HSE06 gives Rh on Si's site in 4H-SiC (P63mc) (4H polytype, charge 0, spin 1/2, on the hexagonal site of Si, about Cs symmetry, nucleus: Si with 4 C at 1.86 to 1.88 Å, 3.12 Å from the atom with the most spin) (remark: the isotropic part lacks core polarization) a ²⁹Si Fermi contact term of -18.3 MHz and an anisotropic part b of the silicon-29 hyperfine interaction (where A∥ = a + 2b) of -1.51 MHz.